First-principles data

DFT (LDA) run on B1 yttrium monotelluride finished: density of states within about 0.2 eV of the Fermi level = 0.529 states/eV per atom, mean Fermi velocity = 8.371 10⁵ m/s, shear modulus (Hill average) = 28.19 GPa, Young's modulus (Hill average) = 75.12 GPa, elastic constant C11 = 194.2 GPa, elastic constant C12 = 15.06 GPa
DFT-PBEsol run on Lu1 Mn4 Tb1 (No. 216) finished: density of states within about 0.2 eV of the Fermi level = 2.030 states/eV per atom, spin polarisation near the Fermi level = -57.05 %, largest spin moment on one atom = 5.999 μB
DFT-PBEsol run on Fe1 Mn1 Ni5 Pd1 (No. 123) (remark: doubtful) finished: density of states within about 0.2 eV of the Fermi level = 2.036 states/eV per atom, spin polarisation near the Fermi level = -14.88 %
DFT-PBE run on Ba1 O6 Pb1 Ru2 (No. 123) finished: density of states within about 0.2 eV of the Fermi level = 0.565 states/eV per atom, spin polarisation near the Fermi level = 0.69 %, largest spin moment on one atom = 1.058 μB
DFT-PBE run on C4 Hf1 Nb2 Ta1 (No. 65) finished: density of states within about 0.2 eV of the Fermi level = 0.332 states/eV per atom, shear modulus (Hill average) = 205.6 GPa, Young's modulus (Hill average) = 499.5 GPa, Poisson's ratio (Hill average) = 0.215, longitudinal speed of sound in a polycrystal = 7.281 km/s, transverse speed of sound in a polycrystal = 4.388 km/s
DFT-PBEsol run on C1 N3 Ti4 (No. 166), under biaxial strain of +1.5% in the (0001) plane finished: density of states within about 0.2 eV of the Fermi level = 0.371 states/eV per atom, energy relative to the unstrained cell = 7.604 meV/atom, mean in-plane stress, positive in tension = 8.481 GPa
DFT-r2SCAN run on TiTe2, sheet, +1.2% biaxial strain in its plane finished: density of states within about 0.2 eV of the Fermi level = 0.380 states/eV per atom
PBE+D3(BJ) run on Hf1 S2 Sn1 Te2 (No. 156), under biaxial strain of -1% in the (0001) plane finished: density of states within about 0.2 eV of the Fermi level = 0.306 states/eV per atom, energy relative to the unstrained cell = 1.624 meV/atom, mean in-plane stress, positive in tension = -1.010 GPa
DFT-PBE run on Mn1 N1 Ti1 (No. 119) finished: density of states within about 0.2 eV of the Fermi level = 0.574 states/eV per atom, spin polarisation near the Fermi level = -13.69 %, largest spin moment on one atom = 2.817 μB
DFT-r2SCAN run on ordered Hf0.25Ti0.75Si (No. 47), pressure: 2.5 GPa finished: density of states within about 0.2 eV of the Fermi level = 0.473 states/eV per atom
GFN1-xTB (tight binding) run on C1 Ge2 Si3 (No. 156), +2.25% biaxial strain in (0001), no Poisson relaxation finished: density of states within about 0.2 eV of the Fermi level = 0.050 states/eV per atom, energy relative to the unstrained cell = 11.22 meV/atom, mean in-plane stress, positive in tension = 4.584 GPa
PBE+D3 run on As1 Ga1 In1 N1 (No. 156) finished: density of states within about 0.2 eV of the Fermi level = 0.329 states/eV per atom, mean Fermi velocity = 4.507 10⁵ m/s
DFT-PBE run on antiperovskite Ti3TlC finished: density of states within about 0.2 eV of the Fermi level = 0.823 states/eV per atom
DFT (LDA) run on Al1 As2 I2 V1 (No. 8), -4.5% [010] uniaxial strain, lateral dimensions fixed finished: density of states within about 0.2 eV of the Fermi level = 0.514 states/eV per atom, largest spin moment on one atom = 0.000 μB
DFT-r2SCAN run on BaBiO3 (Pm-3m) finished: density of states within about 0.2 eV of the Fermi level = 0.159 states/eV per atom
DFT-PBEsol run on Ta1 W1 (No. 65), +3% [100] uniaxial strain, lateral dimensions fixed finished: density of states within about 0.2 eV of the Fermi level = 0.744 states/eV per atom, mean Fermi velocity = 6.334 10⁵ m/s, energy relative to the unstrained cell = 16.48 meV/atom, uniaxial stress, positive in tension = 10.65 GPa